crystal & symmetry & system & functional & result \\
\hline
CrRu2Ga & Fm-3m & - & TM & density of states N(E) averaged over approximately E$_{F}$ ± 0.2 eV 0.978 states/eV per atom; mean magnitude of the group velocity on the Fermi surface 1.834 10⁵ m/s; degree of spin polarisation around E$_{F}$ 78.89 %; largest single-site spin moment (m$_{max}$) 1.458 μ_B \\
BaZn$_{2}$AgGe & I4mm & using the BaMg$_{2}$AgGe cell parameters & HSE06 & density of states N(E) averaged over approximately E$_{F}$ ± 0.2 eV 0.366 states/eV per atom \\
TaVB$_{4}$ & Immm & - & optB88-vdW & density of states N(E) averaged over approximately E$_{F}$ ± 0.2 eV 0.395 states/eV per atom \\
HfNbCu & P4/nmm & on the lattice of HfMoCu & MS-PBEl & density of states N(E) averaged over approximately E$_{F}$ ± 0.2 eV 0.747 states/eV per atom \\